Computed values

PBEsol+DMFT run on MnNi2Zn [I4/mmm], (100) surface, 7.5 Å film finished: computed energy band gap = 0.0 eV
HSEsol run on ordered W0.5Mo0.5Ge2 [P4/mmm], (110)-oriented surface, film thickness 4.7 Å finished: computed energy band gap = 0.0 eV
HSE03 run on AuNiSn2 [Pmmn], (010)-oriented surface, film thickness 9.0 Å finished: computed energy band gap = 0.0 eV
HISS+SOC run on CaMgLaAg [P4mm], (110) surface, 5.3 Å film finished: computed energy band gap = 0.0 eV
r²SCAN+D3(BJ)-ATM run on AcBLi2S4 [I-42m], (100)-oriented surface, film thickness 9.5 Å finished: computed energy band gap = 2.3 eV
r²SCAN run on Pd2Y3 [P4/mbm], (100)-oriented surface, film thickness 11.5 Å finished: computed energy band gap = 0.0 eV
r²SCAN run on AsAuCa, (11-20) film, ca. 11 Å thick, in the ordered crystal's own setting, outermost As sites occupied by Bi finished: computed energy band gap = 0.0 eV
HSE03 run on NSnTi2 [P63/mmc], (11-20)-oriented surface, film thickness 4.7 Å finished: computed energy band gap = 0.0 eV